GeSiO<sub>4</sub> (Cmmm, orthorhombic), (001)-plane biaxial strain: +2% by PBE+D3(BJ) → strain energy 8.377 meV atom⁻¹, average in-plane normal stress (+ tensile, − compressive) 7.698 GPa
double perovskite ScNaCs<sub>2</sub>Cl<sub>6</sub> (Fm-3m, cubic) by GGA-PBE → arithmetic mean of the Voigt and Reuss shear moduli 10.78 GPa, VRH-averaged elastic modulus E 27.22 GPa, C11 34.89 GPa, C12 11.18 GPa, C44 10.12 GPa
Nb3Sb (Pm-3n), +1.6% uniaxial strain along [001] by GGA-PBEsol (remark: doubtful) → mean density of states in a window of roughly ±0.2 eV centred on E<sub>F</sub> 0.473 states/eV per atom
Ti3NiSi4 (Pmc21), -0.5% biaxial strain in the (001) plane by GGA-PBE → mean density of states in a window of roughly ±0.4 eV centred on E<sub>F</sub> 0.548 states/eV per atom, strain energy 0.436 meV atom⁻¹, average in-plane normal stress (+ tensile, − compressive) -0.986 GPa
GaInSc<sub>2</sub>O<sub>6</sub> (Cm, monoclinic) by DFT-LDA → formation energy from the elements -2.86 eV atom⁻¹
NbIr<sub>2</sub>BiS<sub>8</sub> (Pmn2<sub>1</sub>, orthorhombic), (001)-plane biaxial strain: +1% by r²SCAN+D3(BJ) (remark: doubtful: the gap is so narrow that the bands may be crossed or inverted) → theoretical E<sub>g</sub> (direct) 0.346 eV
RbNbF3 (Pm-3m), at 8 GPa by GGA-PBE → mean density of states in a window of roughly ±0.2 eV centred on E<sub>F</sub> 1.076 states/eV per atom
Cu<sub>4</sub>Au<sub>3</sub> (Imm2, orthorhombic), (001)-plane biaxial strain: -1% by GGA-PBEsol (remark: doubtful) → average in-plane normal stress (+ tensile, − compressive) -1.477 GPa
Zn<sub>3</sub>BeS<sub>4</sub> (P3m1, trigonal) by GGA-PBEsol → C13 47.70 GPa, C33 169.5 GPa, C44 32.13 GPa
6H-SiC (P6<sub>3</sub>mc, hexagonal), (11-20)-plane biaxial strain: +2.4% by PET-OMat-S (machine-learned potential) → strain energy 19.05 meV atom⁻¹, average in-plane normal stress (+ tensile, − compressive) 11.69 GPa
Pb<sub>2</sub>SSe, two-dimensional structure by GGA-PBE (remark: doubtful) → electron affinity 2.97 eV
Ga2PAs (P3m1) by GGA-PBEsol (remark: doubtful) → ε<sub>s</sub> 13.6